DFT results

crystal & system & functional & remark & most stable defect charge state with the Fermi energy at the valence-band maximum of GaN [e] & q (E_F at GaN CBM) [e] \\
\hline
N vacancy close to the GaN(0001)/Al₂SiO₅ interface & 3.5 Å into the GaN from interface 2 (N-face (0001̄) GaN against Al₂SiO₅), site bonded to 4 Ga & TASK & one site in one model; shallow levels aren't counted & 3 & -1 \\
a Si dangling bond (backed by three N) with P in place of the Si near the interface of Si3N4 on the polar faces of GaN & 5.1 Å into the amorphous Si3N4 from interface 2, the N face, (000-1), of GaN against Si3N4 & r²SCAN & one site in one model; shallow levels aren't counted & 1 & 0.00 \\
an O vacancy with added 2 H near the interface of Al2O3 on GaN(0001) & 4.8 Å into the amorphous Al2O3 from interface 1, the Ga face, (0001), of GaN against Al2O3 & TASK & one site in one model; shallow levels aren't counted; the passivant doesn't stay bonded at the defect; a nearby site is lower; a lower state of another sort isn't counted & 4 & 0.00 \\
Si_Ga near the SiO₂/GaN heterointerface on the polar faces & depth 3.3 Å in the GaN, Ga-polar (0001) face against SiO₂, interface 1 & HSE06 & one site in one model; shallow levels aren't counted & 1 & 0.00 \\
O vacancy with added H near the HfO₂/GaN(0001) interface & 0.8 Å into amorphous HfO₂ from interface 1 (Ga face, (0001), of GaN) & HISS & one site in one model; shallow levels aren't counted; the passivant doesn't stay bonded at the defect; includes a wider rearrangement of the stack & 3 & 1 \\
O on N's site with added H near the interface of pseudomorphic Al0.25Ga0.75N on GaN(0001) & 3.4 Å into the Al0.25Ga0.75N from interface 1, the Ga face, (0001), of GaN against Al0.25Ga0.75N & r²SCAN & one site in one model; shallow levels aren't counted; its depth differs with its charge & 2 & 0.00 \\
V_N near the interface of coherently strained Al₀.₅Ga₀.₅N on GaN(0001) & 4.2 Å into GaN from interface 1, Ga-face GaN (0001) / Al₀.₅Ga₀.₅N, 4-fold Ga coordination & TASK & one site in one model; shallow levels aren't counted & 1 & -1 \\